PBEsol gives a Ti$_{Ta}$ center in TaWGe in P31m (1 in every 9 substituted) a DOS near E$_F$ (about ±0.4 eV) of 0.456 states/eV per atom.
PBEsol gives a Ga$_{Sn}$ center in InSnSb in P3m1 (Ga doping level: 16.7%) a DOS near E$_F$ (about ±0.4 eV) of 0.411 states/eV per atom.
HSE06 predicts that a Ga$_{Ni}$ center in PdNiGe in P4/nmm (Ga doping level: 12.5%) has a DOS near E$_F$ (about ±0.4 eV) of 0.313 states/eV per atom.
BLYP gives a neutral Al vacancy (4-fold site) in Ba2MgAl3Ge4 in P-4m2 (30-atom cell) a DOS near E$_F$ (about ±0.4 eV) of 0.192 states/eV per atom.
BLYP predicts that a neutral H$_{i}$ center in Hf$_{10}$PtSb$_5$ in C2 (32 atoms/cell) has a DOS near E$_F$ (about ±0.4 eV) of 0.639 states/eV per atom.
PBEsol gives Zr3Ge2 in P4/mbm a DOS near E$_F$ (about ±0.4 eV) of 0.699 states/eV per atom.
SCAN+rVV10 gives Au substituting for Pd in MgHfPd2 in P63/mmc (1 in 16) a DOS near E$_F$ (about ±0.4 eV) of 0.559 states/eV per atom.
HSE06 gives a Sn$_{Si}$ center in Mn$_2$Ni$_3$Si in P6$_3$/mmc (1 in every 6 substituted) a DOS near E$_F$ (about ±0.4 eV) of 0.322 states/eV per atom, an electron spin polarization in an energy window around E$_F$ of 3.35 %, a net spin magnetization integrated over the cell of 56.52 μB and a largest atomic spin magnetic moment of 4.256 μB.
TM predicts that Ti2MoAl5 in P4/mmm has a DOS near E$_F$ (about ±0.4 eV) of 0.693 states/eV per atom.
r²SCAN+D3(BJ)-ATM predicts that a neutral Mo$_{V}$ center in V$_2$WMoS$_8$ in P-6m2 (36 atoms/cell) has a DOS near E$_F$ (about ±0.4 eV) of 0.201 states/eV per atom, an electron spin polarization in an energy window around E$_F$ of -45.83 %, a net spin magnetization integrated over the cell of 4.436 μB and a largest atomic spin magnetic moment of 0.955 μB.
PBEsol predicts that a neutral Si$_{Fe}$ center (site 1 of 2) in LaFe$_2$Si in R3m (32 atoms/cell) has a DOS near E$_F$ (about ±0.4 eV) of 0.881 states/eV per atom, an electron spin polarization in an energy window around E$_F$ of 13.51 % and a largest atomic spin magnetic moment of 1.297 μB.
HSE06 gives Sc$_3$Hf$_4$Zr$_4$ in Immm a DOS near E$_F$ (about ±0.4 eV) of 0.996 states/eV per atom.
TM predicts that a neutral v$_{C}$ center (next to 6 Hf) in ordered Hf$_{0.75}$Zr$_{0.25}$C in Pm-3m (64 atoms/cell) (remark: doubtful: the k-mesh, or the interpolation on it, may be too coarse) has a DOS near E$_F$ (about ±0.4 eV) of 0.144 states/eV per atom.
PBEsol predicts that a Sn$_{Al}$ center in Pd$_2$Au$_2$Al in I4/mmm (1 in every 5 substituted) has a DOS near E$_F$ (about ±0.4 eV) of 0.320 states/eV per atom.
r²SCAN+SOC gives CaPt$_4$Ge$_2$ in P4$_2$/mnm a DOS near E$_F$ (about ±0.4 eV) of 0.401 states/eV per atom.
PBEsol predicts that Si substituting for O (4-fold site) in PbO2 in Pnma (1 in 16) (remark: doubtful: the average over energy may be far from the value at the Fermi level itself, and can even change the other way) has a DOS near E$_F$ (about ±0.4 eV) of 0.153 states/eV per atom.